compound  space group  method  result
Ba4Pt3Ge  Pmm2  r²SCAN  occupation n_5p per Ba atom 6.0; occupied Ba 5p band centre relative to EF -13.83 eV; occupation n_5d per Pt atom 9.4; occupied Pt 5d band centre relative to EF -2.65 eV; occupation n_4s per Ge atom 1.7; occupied Ge 4s band centre relative to EF -8.16 eV
K2TlPuCl6  P21/c  r2SCAN+U  occupation n_5f per Pu atom 5.2; occupied Pu 5f band centre relative to the VBM -0.53 eV; occupation n_3p per Cl atom 5.5; occupied Cl 3p band centre relative to the VBM -2.67 eV
Na2La2PtO6  C2  r²SCAN  occupation n_2p per O atom 4.9; occupied O 2p band centre relative to the VBM -2.63 eV
C5H9Br3O2  P21/m  r2SCAN+rVV10  occupation n_2p per C atom 2.7; occupied C 2p band centre relative to the VBM -5.55 eV; occupation n_1s per H atom 0.7; occupied H 1s band centre relative to the VBM -5.45 eV; occupation n_2p per O atom 4.5; occupied O 2p band centre relative to the VBM -3.87 eV
AgPbPuCl6  P42nm  r2SCAN+U  occupation n_4d per Ag atom 9.9; occupied Ag 4d band centre relative to the VBM -1.73 eV; occupation n_6s per Pb atom 2.0; occupied Pb 6s band centre relative to the VBM -6.65 eV; occupation n_6p per Pb atom 1.2; occupation n_6d per Pu atom 1.7
KNaTe  Pnma  r2SCAN+rVV10  occupation n_3p per K atom 6.0; occupied K 3p band centre relative to the VBM -13.66 eV; occupation n_5s per Te atom 1.8; occupied Te 5s band centre relative to the VBM -9.23 eV; occupation n_5p per Te atom 5.3; occupied Te 5p band centre relative to the VBM -0.77 eV
YZr4N6  Cmcm  r²SCAN  occupation n_4d per Y atom 1.4; occupied Y 4d band centre relative to EF -4.22 eV; occupation n_4d per Zr atom 2.1; occupied Zr 4d band centre relative to EF -4.70 eV; occupation n_2p per N atom 4.2; occupied N 2p band centre relative to EF -4.31 eV
GaSiF5  Immm  r²SCAN  occupation n_2p per F atom 5.6; occupied F 2p band centre relative to the VBM -4.22 eV
AuAlBi  P4/nmm  r²SCAN  occupation n_5d per Au atom 9.6; occupied Au 5d band centre relative to EF -5.74 eV; occupation n_3p per Al atom 2.1; occupied Al 3p band centre relative to EF -4.64 eV; occupation n_6s per Bi atom 1.9; occupied Bi 6s band centre relative to EF -10.85 eV
C17H13CuIN3S  P-1  r2SCAN+rVV10  occupation n_2p per C atom 2.5; occupied C 2p band centre relative to the VBM -6.19 eV; occupation n_3p per S atom 4.4; occupied S 3p band centre relative to the VBM -3.06 eV; occupation n_5p per I atom 5.6; occupied I 5p band centre relative to the VBM -2.02 eV
Pt2CuGa3  R-3c  r²SCAN  occupation n_5d per Pt atom 9.0; occupied Pt 5d band centre relative to EF -3.85 eV; occupation n_3d per Cu atom 9.7; occupied Cu 3d band centre relative to EF -3.43 eV; occupation n_4s per Ga atom 1.3; occupied Ga 4s band centre relative to EF -6.45 eV
C13H15O4P  P21  r2SCAN+rVV10  occupation n_2p per C atom 2.9; occupied C 2p band centre relative to the VBM -4.94 eV; occupation n_1s per H atom 0.6; occupied H 1s band centre relative to the VBM -5.92 eV; occupation n_3p per P atom 1.3; occupied P 3p band centre relative to the VBM -6.79 eV
KSn  I41/acd  r²SCAN  occupation n_3p per K atom 6.0; occupied K 3p band centre relative to the VBM -15.17 eV; occupation n_5s per Sn atom 1.6; occupied Sn 5s band centre relative to the VBM -6.23 eV; occupation n_5p per Sn atom 3.0; occupied Sn 5p band centre relative to the VBM -1.42 eV
Sr2NiH6  Cmce  r²SCAN  occupation n_3d per Ni atom 8.9; occupied Ni 3d band centre relative to the VBM -1.64 eV; occupation n_1s per H atom 1.5; occupied H 1s band centre relative to the VBM -3.41 eV
Nb4Ge2CN  P-3m1  r²SCAN  occupation n_4d per Nb atom 4.0; occupied Nb 4d band centre relative to EF -3.41 eV; occupation n_4s per Ge atom 1.3; occupied Ge 4s band centre relative to EF -9.12 eV; occupation n_4p per Ge atom 2.8; occupied Ge 4p band centre relative to EF -3.24 eV
Cs3CaNp3S8  R-3m  r2SCAN+rVV10  occupation n_5p per Cs atom 6.0; occupied Cs 5p band centre relative to EF -9.30 eV; occupation n_6d per Np atom 2.2; occupation n_5f per Np atom 4.0; occupied Np 5f band centre relative to EF -1.22 eV; occupation n_3p per S atom 4.8
Fe3Ni12Ga  P4/mmm  r²SCAN  occupation n_4p per Ga atom 2.6; occupied Ga 4p band centre relative to EF -4.43 eV
La5PdIn2  Pbam  r²SCAN  occupation n_5s per In atom 1.2; occupied In 5s band centre relative to EF -5.23 eV; occupation n_5p per In atom 2.2; occupied In 5p band centre relative to EF -1.14 eV
HfTiZn  I4mm  r²SCAN  occupation n_5d per Hf atom 3.3; occupied Hf 5d band centre relative to EF -1.75 eV; occupation n_3d per Ti atom 3.0; occupied Ti 3d band centre relative to EF -1.37 eV; occupation n_3d per Zn atom 9.9; occupied Zn 3d band centre relative to EF -7.34 eV
TlNdSiS4  P21/m  r2SCAN+rVV10  occupation n_6s per Tl atom 1.9; occupied Tl 6s band centre relative to the VBM -3.52 eV; occupation n_6p per Tl atom 0.8; occupation n_5d per Nd atom 1.7; occupation n_3p per Si atom 2.2; occupation n_3p per S atom 4.6
C16H18ClNO  P-1  r2SCAN+rVV10  occupation n_2p per N atom 3.8; occupied N 2p band centre relative to the VBM -4.89 eV; occupation n_3p per Cl atom 5.1; occupied Cl 3p band centre relative to the VBM -3.20 eV
Eu2VMoO6  P-1  r2SCAN+U  occupation n_4d per Mo atom 3.8; occupied Mo 4d band centre relative to EF -4.59 eV; occupation n_2p per O atom 4.9; occupied O 2p band centre relative to EF -4.56 eV
Yb2Cr2C3  C2/m  r²SCAN  occupation n_5d per Yb atom 1.7; occupation n_4f per Yb atom 13.6; occupied Yb 4f band centre relative to EF -0.43 eV; occupation n_3d per Cr atom 5.0; occupied Cr 3d band centre relative to EF -2.89 eV; occupation n_2p per C atom 3.2
ZrCl3  C2/m  r2SCAN+rVV10  occupation n_4d per Zr atom 2.5; occupied Zr 4d band centre relative to the VBM -3.81 eV; occupation n_3p per Cl atom 5.3; occupied Cl 3p band centre relative to the VBM -4.88 eV